## SnC6Si in Amm2, -1% uniaxial strain along [010]
rev-vdW-DF2 results
index of refraction at 193 nm: 1.226
imaginary part of the refractive index at 193 nm: 1.062

## tetragonal MgPtGa in I4mm
r2SCAN results
remark: doubtful: two programs disagree under PBEsol
index of refraction at 193 nm: 1.414

## tetragonal TaCoSi in P-42m
PBEsol results
remark: doubtful
index of refraction at 193 nm: 1.445

## ScPt2Au in P4/mmm
PBEsol results
remark: doubtful: two programs disagree under PBEsol
index of refraction at 193 nm: 1.162

## orthorhombic H4NiO2I2 in Pmna, at 2.5 GPa
r2SCAN+rVV10 results
remark: doubtful
index of refraction at 193 nm: 2.827

## orthorhombic Au6ZnGa in Fmmm
PBEsol results
remark: doubtful
index of refraction at 193 nm: 1.730

## In3Ga5P5As3 in Pmm2
r2SCAN results
remark: doubtful
index of refraction at 193 nm: 1.552

## rhombohedral Sr2AgO2I in R-3m
PBEsol results
index of refraction at 193 nm: 2.340
imaginary part of the refractive index at 193 nm: 1.245
static refractive index n(0) averaged over directions: 2.069
birefringence Δn (n_e − n_o): -0.017

## LaBiS in P4/nmm
r2SCAN results
index of refraction at 193 nm: 1.919
imaginary part of the refractive index at 193 nm: 2.175

## tetragonal Ga4AlP5 in I-4m2, at 6 GPa
PBEsol results
remark: doubtful
index of refraction at 193 nm: 1.216

## Zr4Au4AlGa3 in P-43m, +3% uniaxial strain along [001]
r2SCAN results
remark: doubtful: two programs disagree under PBEsol
index of refraction at 193 nm: 1.593

## SbF3 in P63/mmc
r2SCAN results
remark: doubtful: two programs disagree under PBEsol
index of refraction at 193 nm: 2.673
experiment: SbF3 (Ama2): refractive index 1.574 (at 589 nm, least principal value)

## Au3Sn in I4/mmm
PBEsol results
remark: doubtful: two programs disagree under PBEsol
index of refraction at 193 nm: 1.126

## hexagonal AuZn5 in P-62m
r2SCAN results
remark: doubtful: two programs disagree under PBEsol
index of refraction at 193 nm: 0.591

## tetragonal Cs2PtF5 in P4/mmm, at the lattice parameters of Fr2PtF5
r2SCAN results
index of refraction at 193 nm: 1.724
imaginary part of the refractive index at 193 nm: 0.125

## cubic Ti4Rh4Bi3As in P-43m
r2SCAN results
remark: doubtful: two programs disagree under PBEsol
index of refraction at 193 nm: 1.079